{"compound": "SrPtO3", "space_group": "P6_3mc", "method": "LDA (VWN)", "calculated minimum direct band gap [eV]": 2.008}
{"compound": "ZrNb2Mn", "space_group": "Immm", "method": "MACE-MPA-0 (machine-learned potential)", "V/N [Å^3/atom]": 17.2}
{"compound": "CdZn4S3Te2", "space_group": "R3m", "method": "DFT-PBEsol", "C13 [GPa]": 37.37, "C33 [GPa]": 115.5, "C44 [GPa]": 19.75, "Poisson's ratio (Voigt–Reuss–Hill average)": 0.320, "polycrystalline longitudinal elastic wave velocity vl [km/s]": 4.270, "transverse wave speed cT in a polycrystalline solid [km/s]": 2.195}
{"compound": "rhombohedral KNbO3", "space_group": "R3m", "system": "+2% biaxial strain in the (0001) plane, other dimensions held", "method": "DFT-r2SCAN", "min. optical phonon freq. at Γ (imag. as negative) [cm-1]": 165.6, "average electronic part of the relative permittivity": 4.622, "long-wavelength refractive index n∞ averaged over polarisation directions": 2.150, "optical anisotropy Δn (ne − no)": -0.143, "experiment": "unstrained KNbO3 (Amm2): electronic permittivity = 4.5 (single crystal, at 1060 nm, square of refractive index at 1.06 um), refractive index = 2.3; unstrained KNbO3 (orthorhombic, Amm2): size of the birefringence = 0.1789 (single crystal, at 532 nm)"}
{"compound": "Ca3CdF8", "space_group": "Pm-3m", "method": "BEEF-vdW", "mixing enthalpy with respect to Fm-3m CaF2 and Fm-3m CdF2 [meV/atom]": 1.218}
{"compound": "BaMgAl3", "space_group": "I-4m2", "method": "SevenNet-l3i5 (machine-learned potential)", "remark": "without LO-TO splitting", "highest-frequency Γ mode without LO–TO splitting [cm-1]": 271}
{"compound": "RbKAs2F8", "space_group": "C2", "method": "DFT-PBEsol", "static relative permittivity": 7.2}
{"compound": "NaGeCl3", "space_group": "R3c", "system": "biaxially strained by +2.25% in the (0001) plane, cell otherwise fixed", "method": "DFT-HSE06", "calculated energy gap [eV]": 5.02}
{"compound": "HfO2", "space_group": "Pca21", "system": "-4.5% uniaxial strain along [001], other dimensions held", "method": "GW (G0W0@r2SCAN)", "calculated energy gap [eV]": 6.33, "experiment": "HfO2 (phase not stated): band gap = 5.6 eV (approximate, gate dielectric)"}
{"compound": "V3AlC2", "space_group": "P63/mmc", "method": "DFT-HSE06", "min. optical phonon freq. at Γ (imag. as negative) [cm-1]": 86.21}
{"compound": "CdZnTe2", "space_group": "Pmc2_1", "method": "DFT-HSE06", "calculated energy gap [eV]": 1.76}
{"compound": "lead diselenide (PbSe2)", "space_group": "Pnnm", "method": "DFT-r2SCAN", "V/N [Å^3/atom]": 32.0}
{"compound": "NaScSTe", "space_group": "Cc", "method": "DFT-HSE06", "calculated energy gap [eV]": 2.44}
{"compound": "Pd8SnGe", "space_group": "C2/m", "method": "revTPSS", "electronic DOS in a window of about ±0.4 eV centered on the Fermi energy [states/eV per atom]": 0.503}
{"compound": "CoFe8", "space_group": "I4/mmm", "method": "r2SCAN+rVV10", "electronic DOS in a window of about ±0.2 eV centered on the Fermi energy [states/eV per atom]": 1.542}
{"compound": "Ba2Cu2Cd2S5", "space_group": "C2/m", "method": "DFT-PBEsol", "electron effective mass [mₑ]": 0.24}